First-principles data

## Cu₄PdSr (#187), -0.75% biaxial strain parallel to (0001)
PBEsol results
calculated bandgap energy: 0.00 eV

## manganese orthotellurate (#148)
r²SCAN+rVV10 results
maximum site-projected spin moment: 4.534 μ_B
median energy of optical excitations: 8.288 eV